DFT results

Q: What does r2SCAN-L give for RbAu$_{2}$PS$_{4}$ (space group I222)?
A: The calculated minimum vertical band gap is 1.951 eV.

Task: estimate the TASK result for Pb$_{6}$SeTe$_{5}$ (space group C2/m) (remark: doubtful).
Answer: hole effective mass (harmonic mean over directions) 0.133 m_0

Q: What does HSE06 give for YNiLiSi$_{2}$ (space group I$\bar{4}$m2)?
A: The wavenumber of the lowest-lying optical phonon at the Brillouin zone centre (negative if imaginary) is 158.8 cm^-1.

Task: estimate the PBEsol result for Cd$_{5}$HgSe$_{4}$Te$_{2}$ (space group P3m1) (+3% uniaxial strain along [11-20]).
Answer: E$_{strain}$ 2.962 meV atom⁻¹ and σ$_{uniaxial}$ (tensile > 0) 1.091 GPa

Q: What does TM give for Al$_{2}$NP (space group Cm)?
A: The calculated band gap E$_{g}$ is 0.20 eV.

Q: What does r2SCAN give for MoP (space group P-6m2)?
A: The near-Fermi-level density of states (DOS, window half-width ≈ 0.4 eV) is 0.392 states/eV per atom, the Voigt–Reuss–Hill shear modulus is 145.4 GPa, the E$_{Hill}$ is 360.3 GPa, the stiffness matrix element C11 is 364.8 GPa, the stiffness matrix element C12 is 125.1 GPa and the stiffness matrix element C13 is 152.2 GPa.

Q: What does r2SCAN give for ordered Cs$_{0.5}$Rb$_{0.5}$TlHgS$_{2}$ (space group P2) (+0.5% biaxial strain in the (001) plane)?
A: The wavenumber of the lowest-lying optical phonon at the Brillouin zone centre (negative if imaginary) is 11.27 cm^-1, the mean electronic dielectric constant ε$_{∞}$ is 4.577 and the directionally averaged long-wavelength refractive index is 2.139.

Task: estimate the HSE06 result for Cs$_{2}$LiInCl$_{6}$ (space group P$\bar{3}$m1).
Answer: wavenumber of the lowest-lying optical phonon at the Brillouin zone centre (negative if imaginary) 29.72 cm^-1

Q: What does r2SCAN give for CoNiAu$_{2}$Sn$_{8}$ (space group I4/mmm)?
A: The ΔH$_{f}$ is -0.02 eV/atom.

Task: estimate the HSE06 result for HfHgCu$_{4}$ (space group F$\bar{4}$3m).
Answer: wavenumber of the lowest-lying optical phonon at the Brillouin zone centre (negative if imaginary) 100.2 cm^-1

Q: What does r2SCAN give for PtSbTe (space group Pmn2$_{1}$)?
A: The electron-phonon interaction constant lambda is 0.509 and the electronic MFP λ$_{e}$ (T = 300 K) is 5.935 nm.

Task: estimate the r2SCAN result for SrPtAs$_{2}$ (space group P2/m).
Answer: compression modulus 65 GPa